Simulation summary

β-Si3N4(0001) slab terminated by 6.0 NH2 and 6.0 NH per square nanometer of surface, N atom (in ClH7HfN3Si; bonded to 2 H and Hf; accepting an H bond from N) of the adsorbed product of the step Hf-N-H* + SiH2Cl2 → Hf-N-SiH2Cl* + HCl (earlier: HfCl4 binds at N-H and loses Cl as HCl, then NH3 replaces the grafted group's Cl with NH2, releasing HCl (three times)), surface coverage 0.67 nm⁻²; r2SCAN ΔSCF on r2SCAN+rVV10 geometries (remark: its lab check passed, but had no case like this; the product may have lower forms); nitrogen 1s ionisation energy referred to the adsorbate-free surface's vacuum level after calibration against a single measured line 401.24 eV; ΔEB(N 1s) relative to the substrate line 0.82 eV; N 1s BE shift from the substrate line (initial-state part only) 0.12 eV; final-state relaxation term in BE(N 1s) − BE(substrate N 1s) 0.70 eV